First-principles data

- zinc-blende GaAs (F-43m), O on As's site next to Te on As's site, charge +1, spin 1/2, about C1 symmetry, nucleus: Te with 4 Ga at 2.67 to 2.74 Å, part of the defect, 4.58 Å from the atom with the most spin: PBEsol on HSE06 geometries (remark: this charge is never the stable one; the isotropic part lacks core polarization; in a test radical the isotropic part was over 25% off the all-electron value) ¹²⁵Te isotropic hyperfine parameter a 1.99 MHz, anisotropic ¹²⁵Te hyperfine constant b (A∥ = a + 2b) -10.9 MHz
- diamond cubic Si (Fd-3m), B on Si's site next to Te on Si's site, charge 0, spin 1/2, about Cs symmetry, nucleus: Te with 1 B at 2.40 Å and 3 Si at 2.64 to 2.66 Å, part of the defect, 2.66 Å from the atom with the most spin: DD-PBE0 on HSE06 geometries (remark: the cell is far too small for this state; sensitive to the k-mesh; the isotropic part lacks core polarization) ¹²⁵Te isotropic hyperfine parameter a -2833 MHz, anisotropic ¹²⁵Te hyperfine constant b (A∥ = a + 2b) -7.02 MHz